When the wet-etch step in which H3PO4 in water breaks the Si-O bond of SiF3-OGe(OH)3 (cluster model of the oxide formed on SiGe) (3 further explicit waters, etchant at 1 mol/L, associative path) is calculated with ωB97M-V/C-PCM//B3LYP-D4 (remark: this method missed its lab check), the relative Gibbs energy of intermediate 4 (adduct, 25 °C, separated reactants taken as zero) is 25.6 kJ mol⁻¹, the free energy of TS5 (Si-O bond breaking) at 25 °C with respect to the separated reactants is 42.5 kJ mol⁻¹ and the ΔG of the product complex vs. separated reactants (25 °C) is 36.4 kJ mol⁻¹. We ran LC-ωPBE-D3(BJ)/SMD//B3LYP-D4 on neutral Si–N hydrolysis of Si(NH2)2F-NHSiH3 (Si3N4 cluster model) in water (6 further explicit waters, in pure water, associative path) (remark: this method missed its lab check) and found that its relative Gibbs energy of intermediate 4 (adduct, 25 °C, separated reactants taken as zero) is 12.9 kJ mol⁻¹, its Gibbs free energy of the fifth intermediate (adduct) relative to the separated reactants at 25 °C is 0.2 kJ mol⁻¹, its relative free energy of TS6 (Si-N scission, 25 °C, isolated reactants = 0) is 11.5 kJ mol⁻¹ and its ΔG of the product complex vs. separated reactants (25 °C) is -51.3 kJ mol⁻¹. We ran r2SCAN-D4/SMD//B3LYP-D4 on water attack facilitated by HF(aq) on the SiN_x model cluster SiF3-N(SiH3)2 with rupture of the Si–N bond (3 further explicit waters, etchant at 1 mol/L, associative path) (remark: this method missed its lab check) and found that its relative Gibbs energy of intermediate 4 (adduct, 25 °C, separated reactants taken as zero) is -22.4 kJ mol⁻¹, its Gibbs energy of the fifth transition state relative to the separated reactants (Si-F breaks and 2 H transfers, 25 °C) is 39.1 kJ/mol, its Gibbs free energy of the fifth intermediate (adduct) relative to the separated reactants at 25 °C is 15.0 kJ mol⁻¹, its relative free energy of TS6 (Si-N scission, 25 °C, isolated reactants = 0) is 11.5 kJ mol⁻¹ and its ΔG of the product complex vs. separated reactants (25 °C) is -17.5 kJ mol⁻¹.